Calculated properties

With GGA-PBE, we obtain for HfN2Nb [P-6m2, #187] a lattice constant a of 3.049 Å, a lattice constant c of 5.551 Å, a density of 11.12 g/cm³, a mean distance to the nearest neighbour of 2.231 Å and a shortest distance between two atoms of 2.219 Å.